DFT results

Compound, Symmetry, Case, Method, Remark, Ionization potential [eV]
LiYF4, I4_1/a, "(0 0 1) facet, thickness t = 5.3 Å", r²SCAN+SOC, -, 9.2
UO2F2, R-3m, "sheet, 4 layers", rVV10, -, 9.0
CaCu2GeS4, I-42m, "(1 0 0) facet, thickness t = 5.8 Å", PBEsol, -, 5.0
In2S3, Cmc2_1, "nanosheet, 1 monolayer", r²SCAN+D3(BJ)-ATM, -, 7.1
Lu2TiO5, Cmcm, "(0 0 1) facet, thickness t = 5.1 Å", r²SCAN, -, 4.4
NaLi2Sb, Fm-3m, "(1 1 0) facet, thickness t = 12.0 Å", HISS+SOC, -, 4.0
TiVO4, C222_1, "(1 1 0) facet, thickness t = 9.2 Å", r²SCAN+D3(BJ), "doubtful: the cells may differ in a second way, such as a distortion that only some of them made, so their differences needn't come from the stated change", 5.2
Na3LaCl6, R-3, "(10-10) facet, thickness t = 8.1 Å", PBEsol, -, 6.9
Sr2CdO3, P-3m1, "(10-10) facet, thickness t = 6.1 Å", PBEsol, "doubtful: the cells may differ in a second way, such as a distortion that only some of them made, so their differences needn't come from the stated change", 4.5
NaTl2CrCl6, P-3m1, "(11-20) facet, thickness t = 13.8 Å", HISS, -, 8.2
BaHOCl, Pnma, "(010) surface, 4.8 Å film", vdW-DF-cx, -, 5.9
GeGaSbSe, P3m1, "sheet, 1 layer", HSE12, -, 5.3